Calculations on BiSnPd₅ (space group P4/mmm, no. 123) with r2SCAN meta-GGA yield an interband ε2 (0.5 eV) of 72, an interband ε2 (0.75 eV) of 44, an interband ε2 (1 eV) of 37, an interband ε2 (1.25 eV) of 36, an interband ε2 (1.5 eV) of 35 and an interband ε2 (2 eV) of 19.
Calculations on Y₆Si₂BiTe₃ (space group C2/m, no. 12) with r²SCAN+rVV10 yield a permittivity at 633 nm (ε1) of 6.5 and a permittivity at 633 nm (ε2) of 11.